Pt6Si5(001) (P21/m)/LuVO4(100) (I41/amd) by r2SCAN+rVV10 → closest atomic contact across the interface 1.67 Å, interface dipole potential step ΔV 0.31 eV
Ba0.5Pb0.5TiO3/AgNbO3 on AgNbO3(001) by a dielectric-dependent hybrid + SOC (remark: this method failed a lab check: barrier for electrons) → conduction band discontinuity ΔEc (positive if higher in the second layer) -0.403 eV
crystalline Au3W/a-Al2O3 interface by r2SCAN with HSE06 band edges (remark: a learned potential made the glass; doubtful) → Schottky barrier height for holes 3.826 eV
film of a-Sc0.6Zr0.4O1.7 on ML MoS2 by r2SCAN meta-GGA (remark: a learned potential made the glass; this method failed its lab check) → gate insulator density ρ_ins 4.376 g cm⁻³, insulator ε∞ 4.329
Sr2Si(001) (Pnma)/InS(100) (Pnnm) by r2SCAN+rVV10 → work of separation per unit area 1.24 J/m^2, closest atomic contact across the interface 2.26 Å, interface dipole potential step ΔV -3.20 eV
Pnma YCuS2(100) on Pa-3 MgSe2(100) by r2SCAN+rVV10 → work of separation per unit area 0.52 J/m^2, closest atomic contact across the interface 2.62 Å, interface dipole potential step ΔV 0.12 eV
VSn2 on 4H-SiC(0001) by r2SCAN with HSE06 band edges (remark: this method failed its lab check) → Schottky barrier height for electrons 1.26 eV, Schottky barrier height for holes 1.88 eV
Sr3V2O8(01-12) (R-3m)/SiC(110) (F-43m) by r2SCAN+rVV10 → work of separation per unit area 1.57 J/m^2, closest atomic contact across the interface 1.68 Å, interface dipole potential step ΔV -2.89 eV
BeCu/GaN(0001) Schottky junction by r2SCAN with HSE06 band edges (remark: this method failed its lab check) → Schottky barrier height for electrons 0.28 eV, Schottky barrier height for holes 2.87 eV
Cr(110) on MoB2(01−12) (rhombohedral MoB2 structure) by r2SCAN+rVV10 → vertical distance across the interface 1.76 Å
I4/mmm Pt2Si(101) on P6/mmm YbSi2(11-20) by r2SCAN+rVV10 → work of separation per unit area 2.56 J/m^2, closest atomic contact across the interface 2.32 Å
film of a-Hf0.8Ca0.2O1.8 on GaN by r2SCAN meta-GGA (remark: a learned potential made the glass) → gate insulator density ρ_ins 7.705 g cm⁻³, insulator ε∞ 3.815
Sc2S3(001) (Fddd)/GeS(001) (Pnma) by r2SCAN+rVV10 → work of separation per unit area 0.41 J/m^2, closest atomic contact across the interface 2.87 Å, interface dipole potential step ΔV 0.06 eV
Ti2AlC/diamond(001) Schottky junction by r2SCAN with HSE06 band edges (remark: this method failed its lab check) → Schottky barrier height for electrons 3.88 eV, Schottky barrier height for holes 1.42 eV
InAs/CdSe1−xTex (x = 0.0625) heterojunction grown on InAs(110) by HSE06 + SOC (remark: this method failed a lab check: barrier for electrons) → conduction band discontinuity ΔEc (positive if higher in the second layer) 0.316 eV
SnO2(110) (P42/mnm)/ZnO(10-10) (P63mc) heterojunction by r2SCAN+rVV10 with HSE06 band edges → valence band discontinuity ΔEv (positive if higher in the film) -1.29 eV, conduction band discontinuity ΔEc (positive if higher in the film) -0.96 eV; vs experiment: the interface of ZnO with SnO2: valence band offset 0 eV (in size)